First-principles data

[r2SCAN+rVV10 with independent particles and HSE06's gap] Br2Cd [No. 186]: high-frequency dielectric constant ε_∞ in the independent-particle approximation = 3.99, reciprocal dispersive power = 25.6, polarization anisotropy of the absorption onset = 0.26 eV, theoretical maximum solar cell efficiency for a film 500 nm thick = 0.0 %, absorption coefficient at 589 nm = 0.00 per μm
[r2SCAN with independent particles and HSE06's gap] CaO6Ti2Zn [No. 105]: high-frequency dielectric constant ε_∞ in the independent-particle approximation = 5.21, reciprocal dispersive power = 18.8, polarization anisotropy of the absorption onset = 0.14 eV, theoretical maximum solar cell efficiency for a film 500 nm thick = 0.1 %, absorption coefficient at 589 nm = 0.00 per μm
[r2SCAN+rVV10 with independent particles and G0W0's gap] Br3F2HfIn [No. 8]: high-frequency dielectric constant ε_∞ in the independent-particle approximation = 3.53
[r2SCAN+rVV10 with independent particles and HSE06's gap] vacancy-ordered double perovskite Cl6Cs2Te [No. 225], gap: HSE06, wavelength: 589, thickness: 500: high-frequency dielectric constant ε_∞ in the independent-particle approximation = 3.97
[r2SCAN+D4 with independent particles and r2SCAN+D4's gap] AsSbZn [No. 33]: high-frequency dielectric constant ε_∞ in the independent-particle approximation = 12.13, polarization anisotropy of the absorption onset = 0.23 eV
[an independent-particle absorption spectrum (r2SCAN+D4, shifted to HSE06's gap)] Cl4OSi4 [No. 38]: high-frequency dielectric constant ε_∞ in the independent-particle approximation = 3.87, static birefringence Δn (IPA) = 0.267, static refractive index in the independent-particle approximation = 1.97, calculated optical absorption edge minus bandgap = 0.44 eV
[r2SCAN with independent particles and HSE06's gap] BMo2O12Sb3 [No. 1]: high-frequency dielectric constant ε_∞ in the independent-particle approximation = 4.60, reciprocal dispersive power = 14.5, polarization anisotropy of the absorption onset = 0.27 eV, theoretical maximum solar cell efficiency for a film 500 nm thick = 2.4 %, absorption coefficient at 589 nm = 0.00 per μm
[r2SCAN+rVV10 with independent particles and HSE06's gap] Ag3CsTe2 [No. 12]: high-frequency dielectric constant ε_∞ in the independent-particle approximation = 7.91, polarization anisotropy of the absorption onset = 0.45 eV, theoretical maximum solar cell efficiency for a film 30 nm thick = 8.2 %, absorption coefficient at 589 nm = 9.69 per μm
[r2SCAN with independent particles and G0W0's gap] AlBaHSn [No. 156]: high-frequency dielectric constant ε_∞ in the independent-particle approximation = 12.03
[r2SCAN with independent particles and HSE06's gap] TiNbSbO6 [P21/c]: high-frequency dielectric constant ε_∞ in the independent-particle approximation = 6.13, reciprocal dispersive power = 10.7, polarization anisotropy of the absorption onset = 0.08 eV, theoretical maximum solar cell efficiency for a film 500 nm thick = 3.5 %, absorption coefficient at 589 nm = 0.00 per μm
[r2SCAN with independent particles and G0W0's gap] As8O11 [No. 1]: high-frequency dielectric constant ε_∞ in the independent-particle approximation = 3.77, reciprocal dispersive power = 23.4, polarization anisotropy of the absorption onset = 0.61 eV, absorption coefficient at 230 nm = 28.14 per μm
[r2SCAN+rVV10 with independent particles and r2SCAN+rVV10's gap] GeSeTe [No. 24]: high-frequency dielectric constant ε_∞ in the independent-particle approximation = 9.60, polarization anisotropy of the absorption onset = 0.12 eV